{"formula": "N2 Nb1 Ta1", "sg": "Imm2, #44", "case": "(100) facet, 8.9 Å film", "xc": "rev-vdW-DF2", "remark": "doubtful: it includes the strain energy of another functional's geometry", "surface energy [J/m²]": 3.39}
{"formula": "Al2 As5 Ga1 In2", "sg": "Cm, #8", "case": "(010) facet, 8.3 Å film", "xc": "HSE06@PBE", "computed smallest direct gap [eV]": 1.982}
{"formula": "Ga1 In1 Sb2", "sg": "Cm, #8", "case": "point defect V_Ga⁰, 36-atom cell", "xc": "PBEsol", "mean outward shift of the defect site's first shell of neighbours [Å]": -0.168, "largest shift of a host atom [Å]": 0.782}
{"formula": "As2 In3 N1", "sg": "I4̄m2, #119", "xc": "PBEsol", "volume [Å³ per atom]": 23.3}
{"formula": "Sb2 Ti1 Zn1", "sg": "R3m, #160", "case": "two-dimensional crystal, 3 layers", "xc": "optB88-vdW", "remark": "doubtful", "electron affinity [eV]": 4.50}
{"formula": "In1 Na1 S2", "sg": "R3̄m, #166", "case": "(112̄0) facet, 3.8 Å film", "xc": "PBE", "ionization energy [eV]": 5.92}
{"formula": "Ca1 F4 Sr1", "sg": "R3̄m, #166", "case": "(112̄0) facet, 5.9 Å film", "xc": "HSE06@PBE", "electron affinity [eV]": 0.85}
{"formula": "half-Heusler ScAuSn", "sg": "F-43m", "case": "Sb substituting for Sn, 1 in 8", "xc": "PET-OMat-S (machine-learned potential)", "substitution energy [eV]": 0.30}